We ran r²SCAN+rVV10 on Sb_Te (site 1 of 5) in trigonal ScGe₂InTe₅ (space group P3m1) (with 20% antimony) (remark: doubtful: the average over energy may be far from the value at the Fermi level itself, and can even change the other way) and found that its D(E) averaged from about 0.4 eV below to about 0.4 eV above E_F is 0.345 states/eV per atom.

When Ni substituting for Cu in θ-CuGa2 (space group P4/mmm) (1 in 8) is calculated with r²SCAN, the D(E) averaged from about 0.4 eV below to about 0.4 eV above E_F is 0.236 states/eV per atom.

We ran LDA on 1T-PtSe2 (space group P-3m1) (under +2.4% of biaxial strain in the (0001) plane) and found that its D(E) averaged from about 0.4 eV below to about 0.4 eV above E_F is 0.287 states/eV per atom.

When V_Ta[0] in hexagonal TaTiB₄ (space group P6/mmm) (24-atom supercell) is calculated with GGA-PBE, the D(E) averaged from about 0.4 eV below to about 0.4 eV above E_F is 0.162 states/eV per atom.